Calculated properties

We ran DFT-r2SCAN on the thulium iron germanide Tm3Fe4Ge4 (space group #71) and found that its electrons per atom (filled shells, Ge 4p) is 3.2 and its band centre from the Fermi level (filled shells, Ge 4p) is -3.17 eV.

When the lithium bismuth platinum oxide LiBi2PtO6 (space group #14) is calculated with DFT-r2SCAN, the electrons per atom (filled shells, O 2p) is 4.9 and the band centre from the Fermi level (filled shells, O 2p) is -3.40 eV.

We ran DFT-r2SCAN on MoRu (space group C2/m) and found that its electrons per atom (filled shells, Mo 4d) is 5.1, its band centre from the Fermi level (filled shells, Mo 4d) is -2.67 eV, its electrons per atom (filled shells, Ru 4d) is 7.2 and its band centre from the Fermi level (filled shells, Ru 4d) is -2.87 eV.

We ran DFT-r2SCAN on the zirconium zinc nitride Zr3Zn3N (space group #227) and found that its electrons per atom (filled shells, Zr 4d) is 3.1, its band centre from the Fermi level (filled shells, Zr 4d) is -2.10 eV, its electrons per atom (filled shells, Zn 3d) is 9.9, its band centre from the Fermi level (filled shells, Zn 3d) is -7.31 eV, its electrons per atom (filled shells, N 2p) is 4.1 and its band centre from the Fermi level (filled shells, N 2p) is -4.86 eV.

We ran r2SCAN+rVV10 on BiSrRaAt (space group #160) and found that its electrons per atom (filled shells, Bi 6s) is 1.8, its band centre from the valence band top (filled shells, Bi 6s) is -9.07 eV, its electrons per atom (filled shells, Bi 6p) is 5.0, its band centre from the valence band top (filled shells, Bi 6p) is -0.56 eV, its electrons per atom (filled shells, At 6p) is 5.7 and its band centre from the valence band top (filled shells, At 6p) is -3.54 eV.

We ran DFT-r2SCAN on PbWO3(SeO3) (space group P-1) and found that its electrons per atom (filled shells, Pb 6s) is 1.9, its band centre from the valence band top (filled shells, Pb 6s) is -5.06 eV, its electrons per atom (filled shells, Pb 6p) is 0.8, its band centre from the valence band top (filled shells, Pb 6p) is -3.62 eV, its electrons per atom (filled shells, W 5d) is 3.1 and its band centre from the valence band top (filled shells, W 5d) is -4.47 eV.

We ran r2SCAN+rVV10 on C5H10N2O2 (space group #14) and found that its electrons per atom (filled shells, C 2p) is 2.6, its band centre from the valence band top (filled shells, C 2p) is -4.44 eV, its electrons per atom (filled shells, H 1s) is 0.6, its band centre from the valence band top (filled shells, H 1s) is -5.28 eV, its electrons per atom (filled shells, O 2p) is 4.7 and its band centre from the valence band top (filled shells, O 2p) is -2.70 eV.

When the nickel cobalt telluride Ni2CoTe2 (space group #72) is calculated with DFT-r2SCAN, the electrons per atom (filled shells, Te 5p) is 4.2 and the band centre from the Fermi level (filled shells, Te 5p) is -4.87 eV.

We ran DFT-r2SCAN on intermetallic V4CrAl3 (space group #47) and found that its electrons per atom (filled shells, V 3d) is 4.0, its band centre from the Fermi level (filled shells, V 3d) is -1.40 eV, its electrons per atom (filled shells, Cr 3d) is 5.1, its band centre from the Fermi level (filled shells, Cr 3d) is -1.63 eV, its electrons per atom (filled shells, Al 3p) is 2.5 and its band centre from the Fermi level (filled shells, Al 3p) is -3.18 eV.

When intermetallic ThAg2 (space group #191) is calculated with DFT-r2SCAN, the electrons per atom (filled shells, Th 6d) is 3.2, the band centre from the Fermi level (filled shells, Th 6d) is -1.98 eV, the electrons per atom (filled shells, Th 5f) is 0.4, the band centre from the Fermi level (filled shells, Th 5f) is -1.79 eV, the electrons per atom (filled shells, Ag 4d) is 9.7 and the band centre from the Fermi level (filled shells, Ag 4d) is -5.12 eV.

We ran r2SCAN+U on MnTeO4 (space group #13) and found that its electrons per atom (filled shells, O 2p) is 5.0 and its band centre from the valence band top (filled shells, O 2p) is -4.23 eV.

When Cs2Pb2PaS6 (space group C2/m) is calculated with r2SCAN+rVV10, the electrons per atom (filled shells, Pa 5f) is 1.6, the band centre from the Fermi level (filled shells, Pa 5f) is -1.27 eV, the electrons per atom (filled shells, S 3p) is 4.6 and the band centre from the Fermi level (filled shells, S 3p) is -1.79 eV.

We ran DFT-r2SCAN on lawsonite (CaAl2Si2O7(OH)2·H2O) (space group #62) and found that its electrons per atom (filled shells, Al 3p) is 0.7, its band centre from the valence band top (filled shells, Al 3p) is -4.13 eV, its electrons per atom (filled shells, H 1s) is 0.4, its band centre from the valence band top (filled shells, H 1s) is -6.55 eV, its electrons per atom (filled shells, Si 3p) is 0.9 and its band centre from the valence band top (filled shells, Si 3p) is -4.33 eV.

We ran DFT-r2SCAN on the lanthanum hafnium copper arsenide LaHfCuAs3 (space group #11) and found that its electrons per atom (filled shells, La 5d) is 2.0, its electrons per atom (filled shells, La 4f) is 0.2, its band centre from the Fermi level (filled shells, La 4f) is -1.39 eV, its electrons per atom (filled shells, Hf 5d) is 2.8, its electrons per atom (filled shells, Cu 3d) is 9.7 and its band centre from the Fermi level (filled shells, Cu 3d) is -3.00 eV.

We ran r2SCAN+U on the bismuth cobalt iron oxide Bi4CoFe3O12 (space group #1) and found that its electrons per atom (filled shells, Fe 3d) is 5.7, its band centre from the valence band top (filled shells, Fe 3d) is -5.25 eV, its electrons per atom (filled shells, O 2p) is 5.1 and its band centre from the valence band top (filled shells, O 2p) is -2.64 eV.

We ran DFT-r2SCAN on intermetallic CaScHfPt2 (space group #119) and found that its electrons per atom (filled shells, Sc 3d) is 1.9, its band centre from the Fermi level (filled shells, Sc 3d) is -2.33 eV, its electrons per atom (filled shells, Hf 5d) is 3.1, its band centre from the Fermi level (filled shells, Hf 5d) is -2.45 eV, its electrons per atom (filled shells, Pt 5d) is 8.9 and its band centre from the Fermi level (filled shells, Pt 5d) is -4.01 eV.